* Ti3TaN (space group Pm-3m, cubic): DFT (r2SCAN) titanium electric field gradient (Vzz) -5.92 ×10²¹ V/m², electric field gradient asymmetry η at the titanium nucleus 0.00, magnitude of e²qQ/h at the Ti site 35.4 MHz, highest-frequency Ti NQR line 7.58 MHz, tantalum electric field gradient (Vzz) 0.00 ×10²¹ V/m², nitrogen electric field gradient (Vzz) 0.00 ×10²¹ V/m²
* LaSnF7 (space group P21, monoclinic): DFT (r2SCAN) lanthanum electric field gradient (Vzz) -7.73 ×10²¹ V/m², electric field gradient asymmetry η at the lanthanum nucleus 0.97, magnitude of e²qQ/h at the La site 38.5 MHz, highest-frequency La NQR line 7.42 MHz, tin electric field gradient (Vzz) -1.35 ×10²¹ V/m², electric field gradient asymmetry η at the tin nucleus 0.97
* Fr2LiRh3F12 (space group R-3m): DFT (r2SCAN) francium electric field gradient (Vzz) 3.35 ×10²¹ V/m², electric field gradient asymmetry η at the francium nucleus 0.00, lithium electric field gradient (Vzz) -0.036 ×10²¹ V/m², electric field gradient asymmetry η at the lithium nucleus 0.00, magnitude of e²qQ/h at the Li site 0.035 MHz, highest-frequency Li NQR line 0.018 MHz
* Ba2AcSbO6 (space group C2/m, monoclinic): DFT (r2SCAN) antimony electric field gradient (Vzz) -0.43 ×10²¹ V/m², electric field gradient asymmetry η at the antimony nucleus 0.47, magnitude of e²qQ/h at the Sb site 5.65 MHz, highest-frequency Sb NQR line 1.63 MHz